Simulation summary

PBE+D3 gives orthorhombic Au2 Br3 Rb1 (space group Cmcm) (remark: doubtful) a hole effective mass (harmonic mean over directions) of 0.943 m_0.